First-principles data

formula & symmetry & method & remark & highest optical phonon frequency at Γ [cm-1] \\
\hline
BaBi2O4 & Cmcm & MACE-MPA-0 (machine-learned potential) & without LO-TO splitting & 481 \\